Simulation summary

Q: What does DFT-PBEsol give for a (100)-oriented Fe₂Co₃Ni₂ surface (C2/m, monoclinic) (7.7 Å film)?
A: The net moment is 1.71 μB per atom.

Q: What does DFT-r2SCAN give for a (100) film of Mn2ZrGe2 (about 8 Å thick (on the ordered crystal's own axes), with Ni for the outermost Mn)?
A: The net moment is 0.66 μB per atom.

Task: estimate the DFT-PBEsol result for a (110)-oriented DyS surface (Fm-3m, cubic) (3.9 Å film) (remark: not the ground state).
Answer: net moment 2.19 μB per atom

Q: What does r2SCAN-L give for MgYCo2Cu2 (Imm2)?
A: The net moment is 0.27 μB per atom.

Q: What does DFT-r2SCAN give for a (11-20)-oriented GdCuGe surface (P6₃/mmc, hexagonal) (8.4 Å film)?
A: The net moment is 2.36 μB per atom.

Q: What does DFT-r2SCAN give for BaYbLuNiO₅ (Imm2, orthorhombic) (remark: 4f moments left out)?
A: The net moment is 0.22 μB per atom.

Task: estimate the DFT-r2SCAN result for a (101)-oriented CoNi₅ surface (P4/mmm, tetragonal) (9.5 Å film).
Answer: net moment 0.94 μB per atom

Q: What does DFT-HSE06 give for the (100) surface of KH2MnPO5 (Pmn21) (11.3 Å film) (remark: not the ground state)?
A: The net moment is 0.50 μB per atom.

Task: estimate the DFT-PBEsol result for a slab cut parallel to the (100) plane of WRh₂Co (about 8 Å thick ({0001} on the underlying hexagonal axes), with Ir for the outermost Co).
Answer: net moment 0.15 μB per atom

Q: What does DFT-PBEsol give for Cr4CoIr3C2 (Cm)?
A: The net moment is 0.03 μB per atom.

Task: estimate the DFT-PBEsol result for L21 TiFe₂Ga.
Answer: net moment 0.22 μB per atom

Q: What does PBEsol+SOC give for RhCo (P4/mmm)?
A: The net moment is 1.07 μB per atom.